Simulation summary

compound	symmetry	theory	heat of formation [eV/atom]
UPd2Si2	I4/mmm	hybrid DFT (HSE06)	-0.94
WIr7	Fm-3m	PET-OMat-S (machine-learned potential)	-0.14